## Al-terminated NiAl(100) with subsurface interstitial H, 7 H adatoms per cell (10.6 nm⁻²), the most weakly bound one moved to its preferred site between 2.15 and 4.3 Å deep while the rest remain adsorbed
rev-vdW-DF2 results
height of H relative to the top atomic plane of the clean surface: -4.29 Å
distance between H and the closest Ni atom: 1.61 Å
distance from H to its nearest H neighbor in the adlayer: 5.53 Å
Bader effective charge of H: -0.60 e

## single H dopant replacing a host atom 4.5 Å under the Pd(111) surface, H against the vacancy wall, formation of the vacancy counted
rev-vdW-DF2 results
height of H relative to the top atomic plane of the clean surface: -3.15 Å
off-center displacement of H: 1.36 Å
distance between H and the closest Pd atom: 1.79 Å
Bader effective charge of H: 0.00 e
Δr_max (host atoms): 0.08 Å

## subsurface interstitial H under the Al-terminated Al3Ti(110) surface, the most weakly bound atom of an adsorbed layer of 10.0 H atoms/nm² (7 per cell), with the others left on the surface, most stable site up to 2.15 Å deep
rev-vdW-DF2 results
height of H relative to the top atomic plane of the clean surface: -1.07 Å
distance between H and the closest Ti atom: 1.80 Å
distance between H and the closest Al atom: 1.90 Å
H-to-nearest-H distance: 2.20 Å
distance from H to its nearest H neighbor in the adlayer: 2.20 Å
Bader effective charge of H: -0.98 e